HSE06 ΔSCF on r2SCAN+rVV10 geometries run on bare InP(110), surface P atom (bonded to 3 In, and to Hf of the adsorbate; 0.3 Å below the adsorbate-free surface's top heavy atom) beside the adsorbed product of the step HfCl4 → HfCl3* + Cl*, coverage 0.68 per nm² (remark: its lab check passed, but had no case like this; the product may have lower forms) finished: binding energy E_b of the phosphorus 2p3/2 level with respect to the vacuum level of the surface without adsorbates (calibrated to one measured line) = 133.67 eV, phosphorus 2p3/2 core-electron binding energy shift (ΔCEBE) from the same level in the substrate = 0.33 eV